First-principles data

Task: estimate the DFT (LDA) result for InSc3SeTe5 (R3m).
Answer: atomic volume 27.1 Å³/atom

Q: What does DFT-PBEsol give for tetragonal NaMg₂AlS₄ (sodium magnesium aluminum sulfide) (I-42m)?
A: The atomic volume is 22.5 Å³/atom.

Task: estimate the PET-MAD-S 1.6 (machine-learned potential) result for rhombohedral NaGaIn₂Cl₆ (sodium gallium indium chloride) (R-3).
Answer: atomic volume 26.1 Å³/atom

Task: estimate the DFT (LDA) result for rhombohedral germylpotassium (KGeH₃) (R3m).
Answer: atomic volume 14.5 Å³/atom